Simulation summary

trigonal MgCoTeO6 [No. 163] | r2SCAN+U | oxygen 2p occupation number per atom 5.0 | band center ε_2p − E_VBM of occupied O states -2.70 eV
orthorhombic LaAu2Si [No. 63] | DFT-r2SCAN | silicon 3p occupation number per atom 3.1 | barycentre of the filled part of the Si 3p band referenced to the Fermi energy -3.32 eV